compound  symmetry  system  theory  remark  surface energy [J/m²]
LaPdGe2 (001) surface  Cmcm  6.6 Å slab  DFT (PBEsol)  -  1.16
Ba2In3Bi2 (100) surface  C2/m  11.5 Å slab  DFT (PBEsol)  -  0.46
NbPdSi  Pnma  (010) surface, 5.6 Å film  rMS-RPBEl  doubtful: it includes the strain energy of another functional's geometry  2.39
Sr3PdCu (100) surface  P21/m  14.1 Å slab  hybrid DFT (HSE06)  doubtful: it includes the strain energy of another functional's geometry  0.47
Hf2GaC (11-20) surface  P63/mmc  6.5 Å slab  PET-OMat-S (machine-learned potential)  -  1.94
TaAsO5 (100) surface  P4/n  10.0 Å slab  hybrid DFT (HSE06)  -  1.28
BeCd2SeTe2 (100) surface  Imm2  8.4 Å slab  DFT (r2SCAN)  -  0.19
Ag2CdGeSeTe3  Cm  (010) surface, 4.4 Å film  DFT (r2SCAN)  -  0.30
SrIrBN  P4/nmm  (100) surface, 9.4 Å film  optB88-vdW  doubtful: it includes the strain energy of another functional's geometry  1.83
CaPbO3  Pnma  (001) surface, 8.5 Å film  DFT (r2SCAN)  -  1.09
Hf5PtZn4 (101) surface  P4/mmm  6.5 Å slab  DFT (r2SCAN)  -  1.94
marcasite-type CoSe2 (010) surface  -  17.2 Å slab  PET-OMat-S (machine-learned potential)  -  0.36
Mg6Pt2Ag  P-3m1  (10-11) surface, 14.4 Å film  optPBE-vdW  doubtful: it includes the strain energy of another functional's geometry  0.83
CoNi3 (11-20) surface  R-3m  3.7 Å slab  hybrid DFT (HSE06)  doubtful: it includes the strain energy of another functional's geometry  1.68
Zr2Rh2Au (100) surface  P4/mbm  7.3 Å slab  DFT (PBEsol)  doubtful: the cells may differ in a second way, such as a distortion that only some of them made, so their differences needn't come from the stated change  2.04
Mn2Ge  P63/mmc  (10-10) surface, 3.6 Å film  DFT-LDA  doubtful: it includes the strain energy of another functional's geometry  2.13
Zr5TiZn6  Cmmm  (010) surface, 20.7 Å film  DFT-LDA  doubtful: it includes the strain energy of another functional's geometry  2.01
HfTaGe  P4/nmm  (101) surface, 10.2 Å film  rev-vdW-DF2  doubtful: it includes the strain energy of another functional's geometry  2.95
BaFeN3 (010) surface  C2/m  6.6 Å slab  DFT (r2SCAN)  doubtful: the cells may be in different spin or electronic states, so their differences needn't come from the stated change  0.48
LaZrPd2 (110) surface  P4/mmm  4.7 Å slab  DFT (PBEsol)  -  1.11
RhPt3In (001) surface  Cmcm  5.9 Å slab  r²SCAN+D3(BJ)-ATM  -  2.08
ZrTi6Ge4 (0001) surface  R-3m  14.0 Å slab  WC  doubtful: it includes the strain energy of another functional's geometry  1.96
YZrAs (100) surface  I4/mmm  8.1 Å slab  HISS  doubtful: it includes the strain energy of another functional's geometry  1.47
Cu2GeS3 (100) surface  Imm2  5.6 Å slab  DFT (r2SCAN)  -  0.46
ScAlGe (100) surface  C2/m  16.4 Å slab  PET-OMAD-S (machine-learned potential)  -  1.08
Ba2Pt6GaAs (11-20) surface  R-3m  6.7 Å slab  DFT (PBEsol)  -  1.01
La3Zn2Al (110) surface  P4/mmm  13.0 Å slab  hybrid DFT (HSE06)  doubtful: it includes the strain energy of another functional's geometry  0.82
BeHgS2  R3m  (11-20) surface, 7.5 Å film  DFT-LDA  doubtful: it includes the strain energy of another functional's geometry  0.42
Sc2Zn3Al  P63/mmc  (10-10) surface, 9.1 Å film  DFT (r2SCAN)  -  1.44
Ga8Sn  I4/mmm  (110) surface, 12.3 Å film  DFT-LDA  -  0.73
Mg2Rh3In  Cmmm  (010) surface, 13.2 Å film  HSEsol  doubtful: it includes the strain energy of another functional's geometry  1.92
BaAg2HfSe4 (001) surface  I222  4.2 Å slab  PET-OMat-S (machine-learned potential)  -  0.17